First-principles data

## CrMo₂W (space group #216), (001) in-plane biaxial strain of -1.5%
DFT (LDA) results
lowest zone-centre optic mode frequency (negative when imaginary): 184.4 cm^-1

## AlCuMg (space group #107)
DFT-HSE06 results
cell volume per atom: 16.0 Å^3/atom

## Pd7Sb (space group Fm-3m)
r2SCAN+SOC results
formation enthalpy: -0.23 eV/atom

## vacancy-ordered double perovskite Cs2GeCl6 (space group Fm-3m)
DFT-PBEsol results
bulk modulus K: 12 GPa

## VZrB₄ (space group #71)
DFT-HSE06 results
formation enthalpy: -0.85 eV/atom

## AuZnPd₂Sc₂ (space group #38)
DFT-HSE06 results
formation enthalpy: -0.91 eV/atom

## BiLaNa₂Te₄ (space group #10)
PET-MAD-S 1.6 (machine-learned potential) results
bulk modulus K: 32 GPa

## TiAg₂MgSe₄ (space group #82), under +2.25% shear between [110] and [001]
TPSSh results
calculated minimum direct band gap: 2.148 eV